{"compound": "PdBaO3", "space_group": "R-3m, No. 166", "method": "r2SCAN shifted to the HSE06 gap", "calculated excess of the optical onset over the energy gap [eV]": 0.29, "photon energy hν at the 10 per micron onset of direct absorption [eV]": 2.54, "α_dir(589 nm) [per μm]": 0.00, "ideal PCE at 0.5 μm absorber thickness (direct transitions only) [%]": 14.5}